Simulation summary

1. monoclinic ZrO2, Si dopant on a Zr site complexed with a Ta dopant on a Zr site, charge +1, atom: Ta with 7 O at 1.95 to 2.24 Å, part of the defect: PBEsol ΔSCF on r²SCAN geometries (remark: such values missed their lab check, which had only other elements; the frozen core may make Ta's shifts 10 to 20% too large) Ta 4f BE shift referenced to the tantalum-on-zirconium defect with charge +1 -0.34 eV